First-principles data

| crystal | symmetry | system | functional | remark | result |
|---|---|---|---|---|---|
| Cs<sub>2</sub>LiScCl<sub>6</sub> | No. 166 | small electron polaron | r²SCAN+rVV10 | - | trapping energy 0.75 eV; level below conduction band 1.63 eV; distortion energy 0.88 eV |
| K<sub>2</sub>Te<sub>3</sub> | No. 62 | small hole polaron | r²SCAN+rVV10 | no self-trapped carrier was found | trapping energy 0.00 eV |
| MgCdTe<sub>2</sub> | No. 115 | small electron polaron | r²SCAN+rVV10 | no self-trapped carrier was found | trapping energy 0.00 eV |
| Y<sub>2</sub>(CN<sub>2</sub>)<sub>3</sub> | No. 12 | small electron polaron | r2SCAN | no self-trapped carrier was found | trapping energy 0.00 eV |
| Ag<sub>2</sub>CdSnS<sub>4</sub> | No. 121 | small hole polaron | r²SCAN+rVV10 | no self-trapped carrier was found | trapping energy 0.00 eV |
| GeAsS | No. 52 | small hole polaron | r²SCAN+rVV10 | no self-trapped carrier was found | trapping energy 0.00 eV |
| KB<sub>21</sub>H<sub>18</sub> | No. 5 | small hole polaron | r2SCAN | - | trapping energy 0.53 eV; level above valence band 1.26 eV; distortion energy 0.73 eV |
| C<sub>10</sub>H<sub>8</sub>Cl<sub>4</sub>O<sub>6</sub>Pb | No. 15 | small hole polaron | r²SCAN+rVV10 | - | trapping energy 0.59 eV; level above valence band 1.53 eV; distortion energy 0.94 eV; hopping barrier 0.25 eV |